Computed values

Cu2PS4 (I-42m, no. 121), (100) facet, 13.3 Å thin film
functional: r2SCAN+D3(BJ)
calculated band gap: 0.00 eV

GaAl3Sb4 (I-42m, no. 121), Sn at the Sb position (SnSb), 1/20 substitution
functional: HSE06
remark: doubtful: it includes the strain energy of another functional's geometry
substitution energy: 1.40 eV